| crystal | space group | case | functional | surface energy γ [J/m²] |
|---|---|---|---|---|
| ScPd2Sn2 | Pmmn | (100) surface | r²SCAN | 1.05 |
| Ba1 Ca1 Ga4 O8 (110) | Imm2, orthorhombic | - | r²SCAN | 1.43 |